First-principles data

orthorhombic NbW2 [Cmcm], +2.4% biaxial strain parallel to (100), zero out-of-plane strain by r²SCAN → mean distance to the nearest neighbour 2.773 Å, shortest distance from Nb to its first shell of neighbours 2.820 Å, longest distance from Nb to its first shell of neighbours 2.871 Å
rhombohedral FeIr4 [R-3m] by AM05 → magnetic moment 0.52 μB per atom